Calculated properties

At the OFR2 level, triclinic Ag$_{4}$TeS$_{7}$ (space group #1) (remark: doubtful: it includes the strain energy of another functional's geometry) shows an AgS$_{2}$–AgTe$_{2}$ mixing energy (Cc endmembers as reference) of -22.88 meV/atom.